First-principles data

Si(001) substrate with a SiO2 interfacial layer (IL) under ZrO2, interface 3, the second interface of SiO2 with ZrO2 | HSE (remark: one small model of the interface; this method missed its lab check) | ΔEV, EV(a-SiO2) − EV(a-ZrO2): -0.55 eV | CBO, CBM of a-ZrO2 minus CBM of a-SiO2: -1.86 eV
a stack of HfO2/SiO2 on Si(110), interface 1, the upper (110) face of Si against SiO2 | r²SCAN (remark: one small model of the interface; the same calculation in HSE06 missed its lab check) | valence band offset of silicon with amorphous SiO2, as VBM of silicon minus VBM of the amorphous SiO2: 2.96 eV | conduction band minimum of amorphous SiO2 relative to the Si conduction band minimum: 2.64 eV
WS2 monolayer on a polar single-layer CuInP2S6 substrate, 2×2 on 1×1 supercell, polar layer strained to match, polarization pointing away from WS2, which sits on the Cu-free side | rev-vdW-DF2 (remark: not checked against measurements) | ΔEv (WS2 edge minus polar-layer edge): 0.620 eV | valence band maximum of WS2 relative to the vacuum level below the polar layer: -5.524 eV | CBM offset ΔE_CBM of WS2 referenced to the polar layer: 1.237 eV | energy of the WS2 conduction band bottom minus the vacuum energy under the polar layer: -3.637 eV
a stack of nitrided SiO2 on Si(001), interface 1 | HISS (remark: one small model of the interface; the same calculation in HSE06 missed its lab check) | valence band offset of silicon with amorphous SiO2, as VBM of silicon minus VBM of the amorphous SiO2: 4.31 eV | conduction band minimum of amorphous SiO2 relative to the Si conduction band minimum: 2.83 eV
amorphous ZrO2 on amorphous Al2O3, interface ID: 1 | HSE (remark: one small model of the interface; this method missed its lab check) | ΔEV, EV(a-ZrO2) − EV(a-Al2O3): 0.05 eV | CBO, CBM of a-Al2O3 minus CBM of a-ZrO2: 0.32 eV
stack of SiO2 on GaN(1-100), interface ID: 1 | TASK (remark: one small model of the interface; the same calculation in HSE06 missed its lab check) | VBO (VBM of GaN minus VBM of amorphous SiO2): 0.74 eV | E_CBM(a-SiO2) − E_CBM(GaN): 4.64 eV
stack of SiO2 on the polar faces of Al0.25Ga0.75N, interface 2 of the stack, Al0.25Ga0.75N (000-1) (nitrogen face) to SiO2 | r²SCAN (remark: one small model of the interface; the same calculation in HSE06 missed its lab check) | VBO (VBM of Al0.25Ga0.75N minus VBM of amorphous SiO2): 0.57 eV | E_CBM(a-SiO2) − E_CBM(Al0.25Ga0.75N): 2.89 eV
stack of SiO2 on the polar faces of 4H-SiC (model 4), interface 1, the Si face, (0001), of 4H-SiC against SiO2 | HSE (remark: one small model of the interface; this method missed its lab check) | valence band offset (VBM of 4H-SiC less that of amorphous SiO2): 2.53 eV | conduction band offset (CBM of amorphous SiO2 less that of 4H-SiC): 1.81 eV